[PBE] ordered Sn0.5Si0.5O2 in C2, #5, (100) slab, 5.0 Å thick film: electron work function = 7.1 eV
[rVV10] PbSnSe2Te in R3m, #160, two-dimensional (2D) nanosheet, layer number N = 1: cleavage energy E_cl = 0.5 J/m2